formula, case, theory, remark, "infrared intensity gained (per cell, as that of one line of the same height) [km/mol]"
"bare Ge(100), with buckled dimers (p(2×2))", "gain peak (mostly the antisymmetric deformation of CH3 bonded to N) in the infrared difference spectrum (after less before, reacting groups only, field normal to the surface, 20 cm-1 line width) of the step Hf(NEtMe)4 → Hf(NEtMe)3* + NEtMe*, 1.3 nm² cell", r2SCAN+rVV10, not checked against measurements; the product may have lower forms, 12